First-principles data

| compound | space group | system | theory | remark | result |
|---|---|---|---|---|---|
| rhombohedral SrAl₂ZrO₆ | #155 | pressure: 12 GPa | rigid-ion Morse (force field) | - | volume 10 Å³ per atom |
| orthorhombic Ag₃Cu₃Sn₂ | #25 | - | LDA | - | density of states within about 0.2 eV of the Fermi level 0.282 states/eV per atom |
| Ge2Sb2Se5 | Cm | +1.6% biaxial strain in the (010) plane, other dimensions held | HSEsol | - | calculated smallest direct gap 0.453 eV |
| SnReS3Se | P3m1 | - | rev-vdW-DF2 | - | calculated band gap 0.0 eV |
| monoclinic Mg₄HfSiO₈ | #12 | -1% uniaxial strain parallel to [010] | PBE | - | lattice constant a 10.47 Å; lattice constant b 5.911 Å; lattice constant c 6.021 Å; density 4.696 g/cm³; mean distance to the nearest neighbour 1.912 Å; shortest distance from O to its first shell of neighbours 1.799 Å |
| cubic CsKPtF₆ | #216 | +1% uniaxial strain parallel to [111] | PBEsol | - | lattice constant a 8.715 Å; density 4.829 g/cm³; mean distance to the nearest neighbour 2.201 Å; shortest distance from F to its first shell of neighbours 1.952 Å; longest distance from F to its first shell of neighbours 1.952 Å; mean transverse strain -0.334 % |
| tetragonal TaCo₂Al | #123 | - | PBE | - | density of states within about 0.2 eV of the Fermi level 0.744 states/eV per atom; mean Fermi velocity 3.635 10⁵ m/s |
| V3CrO8 | Cmmm | +1.5% biaxial strain in the (001) plane | revPBE | doubtful: it includes the strain energy of another functional's geometry | energy relative to the unstrained cell -5.091 meV/atom |
| monoclinic ordered In₀.₂₅Ga₀.₇₅Se | #8 | +1.6% biaxial (100) strain at constant perpendicular cell length | GLLB-SC | - | mean electron effective mass 0.13 electron masses |
| AlScFe2O6 | R3 | - | PBEsol | - | largest spin moment on one atom 3.594 μB |
| TaInPCl | - | sheet | LDA | doubtful | electron affinity 4.3 eV |
| Al3PAsSb | P3m1 | - | PBEsol | - | formation energy -0.3 eV per atom |
| SnGeSe4 | P-3m1 | - | r2SCAN+D3(BJ) | - | lattice constant a 3.712 Å; lattice constant c 12.35 Å; density 5.717 g/cm³; mean distance to the nearest neighbour 2.637 Å; shortest distance from Sn to its first shell of neighbours 2.682 Å; longest distance from Sn to its first shell of neighbours 2.682 Å |
| orthorhombic Cu₂WS₂Se₂ | #42 | pressure: 6 GPa | HSEsol | - | calculated smallest direct gap 1.767 eV |
| SnS2 | - | sheet, on the lattice of WS2 | LDA | - | density of states within about 0.2 eV of the Fermi level 0.550 states/eV per atom |
| tetragonal HfGeO₄ | #115 | - | HSEsol | - | calculated smallest direct gap 2.391 eV |